First-principles data

## the gas-phase dissociative electron attachment e⁻ + MoCpH → MoCp⁻ + H
B2GP-PLYP-D3(BJ)//ωB97X-D3(BJ) results
remark: not checked against measurements; a ground state's spin is unsure
thermochemical reaction threshold ΔE(0 K): 2.23 eV

## gas-phase dissociative ionization e⁻ + CH2=NH → CH2 + NH⁺ + 2 e⁻, parent molecule: methanimine
PBE0-D3(BJ)//ωB97X-D3(BJ) results
remark: a ground state's spin is unsure
thermochemical reaction threshold ΔE(0 K): 20.23 eV